RbAlO₂ [I4̄2d] by MACE-MPA-0 (machine-learned potential) → Voigt–Reuss–Hill shear modulus 30.08 GPa, VRH-averaged elastic modulus E 78.85 GPa, C11 147.8 GPa, C12 17.34 GPa, C13 54.29 GPa, C33 84.13 GPa
KNaLi2Se2 [P4mm] by PBEsol → Voigt–Reuss–Hill shear modulus 15.32 GPa, VRH-averaged elastic modulus E 38.82 GPa, C11 58.76 GPa, C12 8.75 GPa, C13 20.56 GPa
MgLu2Zn [P4/mmm] by MACE-MPA-0 (machine-learned potential) → Voigt–Reuss–Hill shear modulus 26.17 GPa, VRH-averaged elastic modulus E 66.57 GPa, C11 74.08 GPa, C12 38.61 GPa, C13 40.44 GPa, C33 55.42 GPa
KLi₄NBr₂ [R3̄m] by MACE-MPA-0 (machine-learned potential) → Voigt–Reuss–Hill shear modulus 19.69 GPa, VRH-averaged elastic modulus E 48.91 GPa, C11 52.79 GPa, C12 24.23 GPa, C13 14.94 GPa, C33 70.72 GPa
Hf₂PtS₄Se₂ [P3m1] by PET-OMat-S+D3(BJ) (machine-learned potential) → Voigt–Reuss–Hill shear modulus 29.66 GPa, VRH-averaged elastic modulus E 72.57 GPa, C11 141.8 GPa, C12 32.95 GPa, C13 16.41 GPa, C33 44.31 GPa
Sc₂TeSe [R3̄m] by PET-OMat-S (machine-learned potential) → Voigt–Reuss–Hill shear modulus 33.05 GPa, VRH-averaged elastic modulus E 85.66 GPa, relative energy vs. the P63/mmc polymorph 54.16 meV atom⁻¹, ν_VRH 0.296, longitudinal acoustic velocity (polycrystalline average) 4.621 km/s, polycrystalline transverse sound velocity 2.488 km/s
TiNb4 [C2/m] by PET-OMat-S (machine-learned potential) → Voigt–Reuss–Hill shear modulus 21.69 GPa, VRH-averaged elastic modulus E 62.13 GPa, ν_VRH 0.432, longitudinal acoustic velocity (polycrystalline average) 4.861 km/s, polycrystalline transverse sound velocity 1.677 km/s, elastic-constant Debye temperature T_D 216.3 K
BaB₂GeO₆ [R3̄] by PBEsol → Voigt–Reuss–Hill shear modulus 49.61 GPa, VRH-averaged elastic modulus E 130.7 GPa, C11 269.2 GPa, C12 79.47 GPa, C13 84.83 GPa
LiGaSe₂ [P4̄m2] by PBEsol → Voigt–Reuss–Hill shear modulus 17.00 GPa, VRH-averaged elastic modulus E 44.87 GPa, C11 90.51 GPa, C12 13.10 GPa, C13 28.57 GPa
BaSrSn₂S₆ [Amm2] by PBEsol → Voigt–Reuss–Hill shear modulus 23.66 GPa, VRH-averaged elastic modulus E 62.52 GPa, ν_VRH 0.321, longitudinal acoustic velocity (polycrystalline average) 4.376 km/s, polycrystalline transverse sound velocity 2.246 km/s, elastic-constant Debye temperature T_D 262.7 K
CsGeO₆I [P312] by SevenNet-0 (machine-learned potential) → Voigt–Reuss–Hill shear modulus 20.16 GPa, VRH-averaged elastic modulus E 51.95 GPa, C11 129.4 GPa, C12 57.62 GPa, C13 12.77 GPa, C33 35.66 GPa
TaZr₃C₂N₂ [P6̄m2] by PET-OMat-S (machine-learned potential) → Voigt–Reuss–Hill shear modulus 144.9 GPa, VRH-averaged elastic modulus E 361.7 GPa, C11 454.5 GPa, C12 135.7 GPa, C13 121.3 GPa, C33 487.3 GPa